Calculated properties

[revPBE] orthorhombic NbWMo₃ in Fmm2, (001) in-plane biaxial strain of +1%: mean atomic volume = 16.6 Å3/atom
[PBEsol] anti-CdCl2-type Cs2O in R-3m, -2.4% biaxial strain in the (0001) plane: hole conductivity effective mass (directional harmonic mean) = 2.240 m_0, ΔE vs. the undeformed cell = 3.944 meV per atom, avg. in-plane stress (+ = tension) = -0.758 GPa
[MS2] cubic CdS in F4̄3m: calculated E_gap = 1.41 eV [observed: band gap 2.42 eV (sphalerite, 298 K)]
[PBE] CaZn2Si2 in Imm2: enthalpy of formation = -0.22 eV per atom
[PBE0@PBE] BiAsN2F2 in C2/c (remark: doubtful: the k-points may have missed a band edge, or a crossing of bands): calculated E_gap = 3.85 eV
[PBE+D3(BJ)] 2H-SnS2 in P-3m1, -1% uniaxial strain along [1-100]: mean atomic volume = 22.4 Å3/atom
[PBE+D3(BJ)] triclinic CrBr₂ in P1̄, (001) in-plane biaxial strain of +0.5% (remark: doubtful: the k-points may have missed a band edge, or a crossing of bands): calculated E_gap = 0.40 eV
[PBEsol] MgAgCu in Imma, +1% uniaxial strain along [010]: average DOS within approximately ±0.2 eV of the Fermi level = 0.386 states/eV per atom, ΔE vs. the undeformed cell = 0.362 meV per atom, uniaxial stress (tension positive) = 0.747 GPa